DFT results

Q: What does vdW-DF-C09 give for Ga₂AlP₂Sb [Cm]?
A: The volume is 23.3 Å³/atom.

Task: estimate the r2SCAN meta-GGA result for Sn₂Mg₂Sr [I4/mmm].
Answer: volume 28.2 Å³/atom